compound	case	method	remark	impurity segregation energy at its preferred segregation site, relative to its preferred site in bulk iridium (negative if bound) [eV]
Sn at the Σ9 (114)[1-10] symmetric tilt grain boundary in fcc Ir	0.8 solute atoms per nm²	RPBE	the same calculation in r2SCAN missed its lab check; a lower structure may exist	-1.15